Simulation summary

Calculations on the reaction MoO2Cl2 → MoO2Cl* + Cl* on a-HfO₂ surface covered with fluorine at 6.7 atoms/nm² (1.19 nm² cell, gas at 10 Pa) with transition-state theory on HSE06-D3(BJ)//r2SCAN+rVV10 (remark: r2SCAN+rVV10 missed its lab check on sticking probabilities; includes a rearrangement of the surface; one patch of a glass that a learned potential made; the slab has a lower form; with estimated vibrations) yield a log10 of the first-order rate constant for reaction of the adsorbed species, in s⁻¹, at 250 °C of -2.7.